Task: estimate the r2SCAN ΔSCF on r2SCAN+rVV10 geometries result for a Mo atom (in ClMoO2; bonded to 2 O and Cl, and to Si of the surface) of reacted MoO2Cl2 (split into ClMoO2 (on Si) and Cl (on Si)) on Si(100)-p(2×2) (clean, buckled dimers) (coverage = 0.85/nm2) (remark: its lab check passed, but had no case like this; its calibration, in a metal, may not carry over; other products may be lower; less sure, as electrons probably drifted into a level that the hole pulls down; about the mean of a spin-split line; less sure for a transition metal in a compound).
Answer: binding energy E_b of the molybdenum 3d5/2 level with respect to the vacuum level of the surface without adsorbates (calibrated to one measured line) 234.54 eV

Task: estimate the r2SCAN result for potassium incorporated on the rhodium sublattice in rhodium aluminide [Pm-3m, cubic] (remark: not checked against measurements; may not be converged with the cell's size).
Answer: dissolution energy of K with elemental bulk K and Rh as reference states 7.32 eV

Task: estimate the RPBE on rescaled r2SCAN geometries result for a suspended (110)-oriented film, 0.21 nm in thickness, of purple plague [Fm-3m, cubic] (1 atom thick, at 300 K, current in the [1-10] direction) (remark: not checked against measurements).
Answer: ballistic Landauer conductance per unit width at μ − E_F = -0.2 eV 3.64 G₀/nm, ballistic Landauer conductance per unit width at μ − E_F = -0.1 eV 4.02 G₀/nm, ballistic Landauer conductance per unit width at μ − E_F = +0.1 eV 4.65 G₀/nm and ballistic Landauer conductance per unit width at μ − E_F = +0.2 eV 4.48 G₀/nm

Task: estimate the ωB97M-V//ωB97X-D3(BJ) result for the gas-phase dissociation Cu(nacnac)(SMe2)⁺ → Cu(nacnac) + Me2S⁺ (nacnac: N,N'-dimethyl-2,4-pentanediiminato) (remark: not checked against measurements).
Answer: fragmentation energy at 0 K 3.44 eV

Q: What does LAK on r2SCAN geometries give for a Ga atom (bonded to 4 O; 2.69 Å from the defect) at an O vacancy (charge +2; the missing O was bonded to 1 Ga and 3 Zn; nearest metals Zn at 2.4 Å, Zn at 2.5 Å, Zn at 2.6 Å, Ga at 2.7 Å and In at 3.1 Å) in a-In–Ga–Zn–O with cation ratio In:Ga:Zn = 3:2:1 (remark: such values missed their lab check; a learned potential made the glass)?
A: The C_Q(⁷¹Ga) is 26.8 MHz.

Q: What does r2SCAN+rVV10 with HSE06 band edges give for bismuth incorporated on the antimony sublattice in stibnite (antimony trisulfide) (Wyckoff position 4c, coordinated by 6 S at an average distance of 2.84 Å, most favourable growth conditions, Δμ_Bi = -0.34 eV and Δμ_Sb = 0 eV relative to the elemental phases) (remark: a lower state may be missing; not checked against measurements)?
A: The formation energy (charge +2, Fermi level at VBM) is -0.55 eV, the formation energy (charge 0, Fermi level at VBM) is 0.00 eV, the formation energy (charge -2, Fermi level at VBM) is 3.27 eV and the ΔH_f (E_F = E_VBM + E_g/2) is 0.00 eV.

Task: estimate the rev-vdW-DF2 result for the band of the W-O stretch of O bonded to Ga and W (mixed with the Ga-O stretch of O bonded to Ga and W; one mode per cell) at the reacting site before the step O-H* + O-WF5* → (O)2WF4* + HF (earlier: WF6 binds at O-H and loses F as HF) on amorphous InGaZnO4 with a surface OH density of 6.9 nm⁻² (cell covering 1.2 square nanometres) (remark: such values missed their lab check in r2SCAN+rVV10; one small patch, and a learned potential made the glass).
Answer: harmonic vibrational frequency 837 cm-1

Task: estimate the RPBE result for grain boundary diffusion of W along the Σ5 (210)[001] symmetric tilt grain boundary in fcc Rh (remark: the same calculation in r2SCAN missed its lab check).
Answer: diffusion activation energy along [001], including any defect formation 2.02 eV, diffusion activation energy along [1-20], including any defect formation 2.40 eV, activation energy in the easiest direction minus the bulk value -1.88 eV and activation energy of the triple product sδD_gb minus that of bulk diffusion (easiest direction) -1.94 eV

Task: estimate the LAK on r2SCAN geometries result for Mn-doped Si3Ge (P-4m2, 2.08% of Si sites substituted, 7.5×10²⁰ cm⁻³) (ordered alloy, charge-neutral dopants repeated periodically, Si_2Ge_2-coordinated site, cell at the pristine-host r2SCAN lattice, site symmetry mm2 (C2v), spin-orbit omitted) (remark: not checked against measurements; another form is close in energy, and other methods may prefer it; its carriers are neither clearly free nor bound).
Answer: conduction-band shift ΔE_c relative to the undoped crystal, aligned at the host cores 0.058 eV, spectral weight retained by the conduction band edge 92 %, Mn-projected weight of the conduction-band edge 2.7 % and conduction band edge spin splitting (minority minus majority) -0.029 eV

Q: What does r2SCAN give for a defect pair of nitrogen incorporated on the oxygen sublattice and tin incorporated on the gallium sublattice in β-gallium oxide (most stable configuration of each charge state) (remark: the pair may not be bound; not checked against measurements)?
A: The Ω_rel for q = +2 with E_F at the valence-band maximum is 10.0 Å^3, the Ω_rel for q = +2 with E_F at the conduction-band minimum is 24.4 Å^3, the slope of defect formation energy vs. (001) biaxial tensile strain, charge state +2, Fermi level at VBM is -307 meV/% and the dE_f/dε (uniaxial stress ∥ [100], tensile ε > 0, q = +2, E_F = E_VBM) is -124 meV/%.

Q: What does RPBE//rev-vdW-DF2 give for SiH2I* on NbSi2(10-12) (Si-terminated) with 5.2 I per nm² pre-adsorbed (1.53 nm² of surface per periodic cell) (remark: the same calculation in rev-vdW-DF2 missed its lab check on clean surfaces; the surface itself rearranges; an adsorbed state may be short-lived)?
A: The energy of formation from SiH4(g), HI(g) and H2(g) is -0.55 eV.

Task: estimate the DD-PBE0 on HSE06 geometries result for Sr on La's site next to Y on La's site in hexagonal La2O3 [P-3m1] (charge 0, spin 1/2, about C1 symmetry, nucleus: Sr with 7 O at 2.42 to 2.88 Å, part of the defect, 2.72 Å from the atom with the most spin) (remark: a lower, rearranged state exists).
Answer: C_Q(⁸⁷Sr) 52.8 MHz and ∫(ρ↑ − ρ↓) dV over the atom's Voronoi cell -0.007 electrons